Calculated properties

| compound | system | method | remark | segregation energy L6 → L2 (3-fold), negative = favourable [eV] |
|---|---|---|---|---|
| clean GaAs(001)-(2×4)β2 | neutral Ge atom on Ga's site, 2.55 nm² supercell | RPBE//r2SCAN+rVV10 | r2SCAN+rVV10 missed its lab check | -0.48 |